Calculated properties

Within GFN1-xTB (tight binding), Ga₂AlP₂As in I4̄m2 is found to have a lowest q = 0 optical phonon frequency ν_opt (minus sign if imaginary) of 71.96 cm-1. SrV₂O₆ in C2/m was studied in CHGNet 0.3.0+D3(BJ) (machine-learned potential), where its lowest q = 0 optical phonon frequency ν_opt (minus sign if imaginary) equals 41.57 cm-1. Nb2NiAl3 in R-3m was studied in r²SCAN, where its lowest q = 0 optical phonon frequency ν_opt (minus sign if imaginary) equals 134.7 cm-1. Within HSE12, Au₇Sn in Fm3̄m is found to have a lowest q = 0 optical phonon frequency ν_opt (minus sign if imaginary) of 35.11 cm-1. Within LDA, In₂AlGaSe₄ in I4̄2m is found to have a lowest q = 0 optical phonon frequency ν_opt (minus sign if imaginary) of -43.75 cm-1. Sn₄CO in P2/m was studied in HSEsol, where its lowest q = 0 optical phonon frequency ν_opt (minus sign if imaginary) equals -184.6 cm-1. Within GGA-PBEsol, K₂BeGeTe₄ in I4̄ (+1% biaxial strain in the (001) plane) is found to have a lowest q = 0 optical phonon frequency ν_opt (minus sign if imaginary) of 35.76 cm-1, a one-third of the trace of the high-frequency dielectric tensor of 8.029 and a direction-averaged n(0) of 2.833. LaZnSi in P6̄m2 (+3% biaxial strain in the (0001) plane) was studied in LDA, where its lowest q = 0 optical phonon frequency ν_opt (minus sign if imaginary) equals 106.9 cm-1.